{"compound": "BaPt3", "space_group": "R-3m", "method": "PET-OMat-S (machine-learned potential)", "Hill shear modulus [GPa]": 24.45, "modulus of elasticity (Hill average) [GPa]": 65.93, "elastic stiffness constant C11 [GPa]": 216.2, "elastic stiffness constant C12 [GPa]": 88.56, "elastic stiffness constant C13 [GPa]": -1.60, "elastic stiffness constant C33 [GPa]": 115.1}